Calculated properties

Task: estimate the DFT-PBEsol result for Ti$_{Si}$ in akimotoite (MgSiO$_3$) (#148) (1 in 14).
Answer: substitution energy -0.6 eV